With rVV10, we obtain for IBr (iodine bromide) (space group P21/c, no. 14) (at 3 GPa) (remark: without LO-TO splitting) a highest zone-center phonon frequency of 203 cm-1.